Calculated properties

Compound & Space group & Case & Theory & Remark & Step dipole per period along the edge (positive values lower the work function) [D] \\
\hline
MoSi$_2$ & - & [1$\bar{1}$1] step on the (110) surface, C11b structure, unreconstructed, one layer high, from the vicinal (3 2 -1) surface with terraces 9.8 Å wide, third lowest-energy edge termination in PBEsol at midway chemical potentials, whose least coordinated atom is Mo with 5 neighbours, with 1 fewer Si atom per period than the crystal and its terraces would have & LDA on rescaled PBEsol geometries & such dipoles came out smaller than the few measured ones & 0.385 \\
Cu & #225 & [010] step on the (100) surface, vicinal model: unreconstructed (301), single-height steps, terrace width = 5.3 Å & PBEsol & such dipoles came out smaller than the few measured ones & 0.080 \\
Mo & #229 & [1$\bar{1}$1] step on the (110) surface, vicinal model: unreconstructed (5 4 $\bar{1}$), single-height steps, terrace width = 11.5 Å & RPBE on rescaled PBEsol geometries & such dipoles came out smaller than the few measured ones & 0.150 \\
NiSi2 & - & B step (close-packed, with a triangular microfacet) on the (111) surface, fluorite structure, unreconstructed, terrace ending in a whole Si-Ni-Si layer, one layer high, from the vicinal (553) surface with terraces 14.3 Å wide, second lowest-energy edge termination in PBEsol at midway chemical potentials, whose least coordinated atom is Ni with 4 neighbours, with 1 fewer Si atom per period than the crystal and its terraces would have & LDA on rescaled PBEsol geometries & rough, as it depends on the slab's thickness; such dipoles came out smaller than the few measured ones & -0.223 \\
Ru & #194 & [0001] step on the (10$\bar{1}$0) surface, monolayer-high step on the unreconstructed (3$\bar{1}$$\bar{2}$0) vicinal surface, 6.7 Å wide terraces with closely spaced top two planes, edge termination second lowest in PBEsol energy, with 5-fold coordinated Ru as its least coordinated atom & r²SCAN+rVV10 on rescaled PBEsol geometries & run without spin, though a magnetic state lies lower; such dipoles came out smaller than the few measured ones & 0.400 \\
NiAl & #221 & [1$\bar{1}$1] step on the (110) surface, vicinal model: unreconstructed (4 3 $\bar{1}$), single-height steps, terrace width = 8.2 Å & LDA on rescaled PBEsol geometries & such dipoles came out smaller than the few measured ones & 0.167 \\
TiN & Fm-3m & step along [011] on the (100) surface, unreconstructed, one layer high, from the vicinal (5 -1 1) surface with terraces 7.4 Å wide, lowest-energy edge termination in PBEsol at midway chemical potentials, whose least coordinated atom is N with 3 neighbours, with 0.5 more N atoms per period than the crystal and its terraces would have & r²SCAN+rVV10 on rescaled PBEsol geometries & such dipoles came out smaller than the few measured ones & -0.647 \\
Al$_3$Sc & - & open step edge parallel to [11$\bar{2}$] between (111) terraces, L12 structure, unreconstructed, one layer high, from the vicinal (132) surface with terraces 5.8 Å wide, second lowest-energy edge termination in PBEsol at midway chemical potentials, whose least coordinated atom is Al with 6 neighbours, with 0.33 fewer Sc atoms per period than the crystal and its terraces would have & RPBE on rescaled PBEsol geometries & rough, as it depends on the slab's thickness; such dipoles came out smaller than the few measured ones & -0.084 \\
Ta & #229 & [1$\bar{1}$0] step on the (110) surface, vicinal model: unreconstructed (7 7 $\bar{2}$), single-height steps, terrace width = 11.5 Å & r²SCAN+rVV10 on rescaled PBEsol geometries & such dipoles came out smaller than the few measured ones & 0.700 \\
CoSi$_2$ & - & type-B ledge (close-packed, with a triangular microfacet as its riser) on the (111)-oriented surface, CaF2 structure, single-trilayer step on unreconstructed (553) vicinal, complete Si/Co/Si terraces of width 14.1 Å, next-to-lowest-energy PBEsol edge termination at the center of the chemical potential window, 4-coordinate Si as its least coordinated site, 1 additional Si per edge repeat compared with bulk plus terraces & RPBE on rescaled PBEsol geometries & rough, as it depends on the slab's thickness; such dipoles came out smaller than the few measured ones & 0.001 \\
RuAl & Pm-3m & step along [011] on the Al-ended (100) surface, unreconstructed, one layer high, from the vicinal (3 -1 1) surface with terraces 6.3 Å wide, second lowest-energy edge termination in PBEsol at midway chemical potentials, whose least coordinated atom is Al with 4 neighbours, with 1 more Al atom per period than the crystal and its terraces would have & LDA on rescaled PBEsol geometries & such dipoles came out smaller than the few measured ones & -0.558 \\
Al & #225 & [011] step on the (100) surface, vicinal model: unreconstructed (7 $\bar{1}$ 1), single-height steps, terrace width = 9.9 Å & PBEsol & such dipoles came out smaller than the few measured ones & 0.043 \\
Ag & #225 & type-B ledge (close-packed, with a triangular microfacet as its riser) on the (111)-oriented surface, vicinal model: unreconstructed (775), single-height steps, terrace width = 15.7 Å & RPBE on rescaled PBEsol geometries & such dipoles came out smaller than the few measured ones & 0.097 \\
W & Im-3m & step along [1-10] on the (110) surface, unreconstructed, one layer high, from the vicinal (9 9 -2) surface with terraces 14.2 Å wide & PBEsol & such dipoles came out smaller than the few measured ones & 0.352 \\
WSi$_2$ & - & [1$\bar{1}$1] step on the (110) surface, C11b structure, unreconstructed, one layer high, from the vicinal (3 2 -1) surface with terraces 9.8 Å wide, second lowest-energy edge termination in PBEsol at midway chemical potentials, whose least coordinated atom is Si with 5 neighbours, with 1 more Si atom per period than the crystal and its terraces would have & PBEsol & such dipoles came out smaller than the few measured ones & -0.480 \\
Ti & #194 & close-packed steps, alternately of type A and type B, between (0001) terraces, unreconstructed monatomic steps, vicinal (01$\bar{1}$9) surface, terrace width 11.3 Å, averaged over the two alternating steps & PBEsol & such dipoles came out smaller than the few measured ones & 0.382 \\